Computed values

DFT-LDA predicts that In2VO5 (space group Cmcm) has a near-Fermi-level density of states (DOS, window half-width ≈ 0.4 eV) of 0.353 states/eV per atom, a spin polarization near the Fermi level of 96.43 % and a maximum local spin moment of 1.032 Bohr magnetons.
r2SCAN meta-GGA predicts that the Ni_{Ga} defect in corundum-type Ga2O3 (1 in every 28 substituted) has a unit-cell parameter a of 4.985 Å, a lattice parameter c of 13.44 Å, an average bond length at the dopant site (6 nearest neighbors) of 2.008 Å and a lattice volume change on a per-atom basis of -0.012 %.
r2SCAN meta-GGA predicts that Ru3Rh (space group P-6m2) has a unit-cell parameter a of 2.706 Å and a lattice parameter c of 25.64 Å.
r2SCAN+D3(BJ) predicts that the v_{Br}^{0} defect (site 3 of 3) in Cs5Nb2S4Br9 (space group Immm) (40-atom host supercell) has a calculated largest energy gap near the Fermi level of 1.065 eV and a calculated energy gap between occupied and unoccupied states of 0.780 eV.
r2SCAN meta-GGA predicts that Zr4HF3 (space group I-42m) (remark: doubtful: the cell and its end members may not have kept one structure) has a mixing enthalpy with respect to P42/mmc ZrH and P42/mmc ZrF of -79.29 meV per atom.
PET-OMat-S (machine-learned potential) predicts that Hf2TiWNi2Si6 (space group Cm) has a V/N of 15.0 A^3/atom.
optB88-vdW predicts that the v_{Mo}^{0} defect (site 2 of 4) in ordered MoS1.5Se0.5 (space group R3m) (36-atom host supercell) has a calculated energy gap between occupied and unoccupied states of 0.000 eV.
HSE06 hybrid DFT predicts that a (100)-oriented ordered AlP0.6As0.4 surface (space group C2) (thickness t = 13.2 Å) has a calculated band gap of 0.93 eV.
MGGAC gives the (110) surface of NbRhAu (space group I4mm) (11.9 Å film) a vacuum work function of 4.90 eV.
HSE06 hybrid DFT gives a (100)-oriented Hf2Ti2BiSb surface (space group I4mm) (thickness t = 7.9 Å) a near-Fermi-level density of states (DOS, window half-width ≈ 0.2 eV) of 0.720 states/eV per atom.
HSE06 hybrid DFT gives Pb substituting for Ag in Ag2CO3 (space group P21/m) (1 in 12) a calculated largest energy gap near the Fermi level of 1.900 eV and a calculated energy gap between occupied and unoccupied states of 0.000 eV. Experimentally, undoped Ag2CO3 (monoclinic, P21/m) has a band gap of 2.5 eV.
r2SCAN meta-GGA predicts that ordered In0.25Ga0.75 (space group P4mm) has a near-Fermi-level density of states (DOS, window half-width ≈ 0.4 eV) of 0.367 states/eV per atom.
DFT-LDA predicts that CaBiBS4 (space group C2/m) has a V/N of 21.6 A^3/atom.
HSE06 hybrid DFT gives Rh5Pt2 (space group I4/mmm) a calculated band gap of 0.00 eV.
r2SCAN meta-GGA gives a neutral Te vacancy (site 4 of 5) in MgHg4Te5 (space group R3m) (40-atom cell) a largest displacement of a host atom of 3.516 Å.
r2SCAN meta-GGA predicts that the S_{Se} defect (next to 3 Cd and 1 Zn) in Cd2ZnSe3 (space group P31m) (1 in every 18 substituted) has a unit-cell parameter a of 7.290 Å, a lattice parameter c of 6.906 Å, an average bond length at the dopant site (4 nearest neighbors) of 2.491 Å and a lattice volume change on a per-atom basis of -0.734 %.
r2SCAN meta-GGA predicts that the Ce_{Al}^{0} defect in CeIrAlH2 (space group P63/mmc) (30-atom host supercell) (remark: doubtful) has a net μ_spin per cell of 8.024 Bohr magnetons.
SOGGA11 predicts that TiRu6Al5 (space group I4/mmm) has a near-Fermi-level density of states (DOS, window half-width ≈ 0.4 eV) of 0.711 states/eV per atom.
r2SCAN meta-GGA gives a (110)-oriented HfPd2In surface (space group P4/mmm) (thickness t = 4.7 Å) a calculated band gap of 0.00 eV. As measured, bulk HfPd2In (Heusler, Fm-3m) has a band gap of 0 eV (a metal, no gap).
MACE-MPA-0 (machine-learned potential) predicts that NaTbSe2 (space group R-3m) has a V/N of 26.4 A^3/atom.
DFT-LDA predicts that the v_{Te}^{0} defect (4-fold site) in Hf2Sn2S5Te3 (space group Cm) (36-atom host supercell) has a near-Fermi-level density of states (DOS, window half-width ≈ 0.4 eV) of 0.219 states/eV per atom.
DFT (PBEsol) predicts that ordered Mg0.25Cd0.75Se (space group P-43m) has a directionally averaged hole effective mass (harmonic mean) of 0.242 m0 and a mixing enthalpy with respect to F-43m CdSe and F-43m MgSe of 2.068 meV per atom.
r2SCAN meta-GGA predicts that a (100)-oriented Au2Cu2Sn surface (space group P4/mbm) (thickness t = 10.4 Å) has a mean nearest-neighbour distance of 2.574 Å, a separation of the film's two opposite outermost atomic planes of 8.884 Å and a shortest interatomic distance of 2.386 Å.
r2SCAN meta-GGA gives a (100)-oriented SrRuIrGa2 surface (space group I-4m2) (thickness t = 6.4 Å) a vacuum work function of 3.93 eV.